Calculated properties

| compound | space group | case | method | remark | minimum eigenvalue of ΔPij = Pij(saddle) − ⟨Pij(ground state)⟩, averaged over orientations, P being the elastic dipole tensor (positive for expansion) [eV] | ΔP2 (ΔP1 ≤ ΔP2 ≤ ΔP3), principal values of the saddle-point elastic dipole minus the orientation-averaged ground-state dipole, positive = expansive [eV] | max. principal value of the migration dipole tensor, transition state minus orientational average of the ground state (> 0 for expansion) [eV] |
|---|---|---|---|---|---|---|---|
| monoclinic HfO2 | P21/c | diffusion of interstitial Ti, path: the lowest for long-range travel along one line, charge +4 | r2SCAN | a rival form or path lies close; not checked against measurements | 0.4 | 7.4 | 21.3 |